Calculated properties

crystal, space group, system, functional, remark, result
"nitrogen-on-oxygen substitutional defect in InGaZnO4 (amorphous, 270 K/ps cooling)", -, mean over sites, DD-PBE0, "a learned potential made the glass; not checked against measurements, and a related check on crystals missed; the sites that gave a value needn't be typical", "reaction energy Er for occupying the vacant O site from ½N2 (charge state going from 0 to -1, electron chemical potential at the CBM, negative if downhill) -0.29 eV; reaction energy Er for occupying the vacant O site from ½N2 (charge state going from +2 to -1, electron chemical potential at the CBM, negative if downhill) -1.22 eV"
decomposition of surface-bound NHNH to surface-bound NHN and hydrogen adatom on Rh(111), -, -, rev-vdW-DF2, this method missed its lab check, reaction barrier measured from the adsorbed reactant 0.86 eV; transition-state energy referenced to the vapor-phase reactant -1.15 eV
gas-phase reaction SbCl3(PMe3) → SbCl3 + PMe3, -, -, CCSD(T)//PBE0-D3(BJ), not checked against measurements, bond dissociation enthalpy at 298 K 52.6 kJ/mol
quartz (silicon dioxide), "P3_221, #154", "nearest-neighbor F_O–Mg_Si pair, charge 0, spin 1/2, about C1 symmetry, nucleus: O with 1 Si at 1.56 Å and 1 Mg at 1.82 Å, 3.16 Å from the atom with the most spin", r2SCAN on HSE06 geometries, "HSE06, which gave the structure, may spread the hole too far; in a test radical the isotropic part was over 25% off the all-electron value", ¹⁷O hyperfine coupling (Axx + Ayy + Azz)/3 -8.38 MHz; anisotropic part b of the ¹⁷O hyperfine interaction (A∥ = a_iso + 2b) -14.0 MHz
amorphous HfO2 with 6.7 OH per nm², -, "reaction [C6H13S]* + HfCl4 → Cl* + [C6H13S]HfCl3 at a full inhibitor layer of hexanethiol (bound by HexSH + OH* → C6H13S* + H2O; 4.2 per nm²), 1.19 nm² cell, gas at 10 Pa", transition-state theory on r2SCAN+rVV10, "not checked against measurements; from a constrained structure, not a true saddle; one patch of a glass that a learned potential made; the top may be a constrained point on the way into the layer; with estimated vibrations", Arrhenius activation energy of the surface reaction starting from the adsorbed state at 250 °C 1.02 eV; log10 of the prefactor of the reaction from the adsorbed state in s⁻¹ at 250 °C 13.1; log10[k(250 °C)/s⁻¹] for the adsorbed precursor state reacting 3.3; log10 of the reaction probability per impingement at T = 250 °C -7.8
one adsorbed B atom on an Ru(0001) substrate, -, -, r2SCAN+rVV10, not checked against measurements, atomic adsorption energy with respect to the isolated atom (negative means binding) -6.557 eV
"adsorption system of H2O on hydroxylated Al2O3(0001) (α phase), 15.3 bridging OH nm^-2", -, "coverage 0.73 per nm², intact", rev-vdW-DF2//r2SCAN+rVV10, not checked against measurements, "E_slab+ads − E_slab − E_ads,free -0.66 eV"
orthorhombic Rh2Si, "Pnma, #62", 0.2 at.% excess Rh, PBEsol + transition-state theory with r2SCAN vibrations, the same calculation in r2SCAN missed its lab check on diffusion in compounds; a lower path may exist, "local Arrhenius slope −kB ∂ln D/∂(1/T) at 300 °C for net-transport, non-tracer D of Rh along c 3.72 eV; log₁₀(Dc / cm² s⁻¹) for net Rh transport at 100 °C (non-tracer) -50.1; log₁₀(Dc / cm² s⁻¹) for net Rh transport at 300 °C (non-tracer) -32.5; log₁₀(Dc / cm² s⁻¹) for net Rh transport at 400 °C (non-tracer) -27.6"
Sc-doped tetragonal (P42/nmc) Hf0.5Zr0.5O2 with Sc on 6.25% of cation sites and compensating vacancies on 1.56% of O sites, -, "clamped to the polar phase's (111) plane at -1% biaxial strain, in its own lowest orientation, one quasi-random Hf15Zr15Sc2O63 cell", HSE06 on r2SCAN+rVV10 geometries, not checked against measurements, "HOMO energy relative to the polar Pca2_1 film, anion-aligned -0.08 eV; E_CBM − E_CBM(polar Pca21 film), aligned at the anions 0.56 eV"
"Mo(110) (bare) versus SiOCH, represented by methylated amorphous SiO2 with 2.8 Si–CH3 and 1.4 OH per nm²", -, "initial uptake of MoCl5 after the inhibitor butylphosphonic acid (100 Pa; a layer with a one-molecule gap in each cell wherever it stays, which leaves SiOCH with none), precursor at 10 Pa", transition-state theory on r2SCAN+rVV10 (no better than guessing on published processes), "this method missed its lab check on sticking probabilities; first steps on ideal surfaces, not a film's selectivity; one patch of a glass that a learned potential made; the slab may have a lower form; this approach missed its lab check on selectivity", "lg of the substrate-to-substrate uptake rate ratio, Mo(110) divided by SiOCH, T = 250 °C 3.3"
clean Si(001)-2×1, -, "reaction C2H4(g) → C2H4* (addition to dangling bonds; one C atom bonds to each site) at the two atoms of one dimer (bare Si and bare Si), 2.36 nm² cell", transition-state theory on RPBE//r2SCAN+rVV10, r2SCAN+rVV10 missed its lab check on barriers, "common logarithm of the barrier-crossing frequency per free site, in s⁻¹, from the gas at 1 Torr and 800 °C 2.2; common logarithm of the barrier-crossing frequency per free site, in s⁻¹, from the gas at 1 Torr and 1000 °C 2.2"
anatase TiO2 with 1 Y for Ti and 1 Ta for Ti in 16 formula units, -, "lowest arrangement found, stress-free, space group P1, the ideal anatase cell's axes a ≤ b", r2SCAN+rVV10, not checked against measurements; includes local shifts around the defects, mean Ti polar displacement along the a axis 0.011 Å; avg. Ti polar shift ∥ b 0.007 Å; average Ti polar off-centering along c 0.003 Å